Computed values

[HSE06 on r²SCAN geometries] low-density amorphous InGaZnO4 (5.24 g/cm³), Ga atom (neighbours O at 1.84, 1.86, 1.87 and 1.89 Å; nearest metal Ga at 3.07 Å; 6.39 Å from the defect) at an O vacancy holding one H (charge 0; as H on metal; the missing O was bonded to 1 In and 2 Zn; nearest metals Zn at 1.9 Å, In at 2.4 Å, Zn at 2.9 Å, Ga at 3.1 Å and Ga at 3.4 Å) (remark: not checked against measurements; a learned potential made the glass; the structure isn't a minimum in HSE06; this method's Ga and In couplings were 30 to 70% too small in two measured radicals; the isotropic part lacks core polarization; this form is never the stable one in HSE06): Ga-69 isotropic HFCC = 32.2 MHz, smallest-magnitude principal value of the ⁶⁹Ga hyperfine tensor = 30.6 MHz, intermediate-magnitude ⁶⁹Ga A-tensor principal component = 31.1 MHz, ⁶⁹Ga HFC tensor principal value of greatest magnitude = 34.8 MHz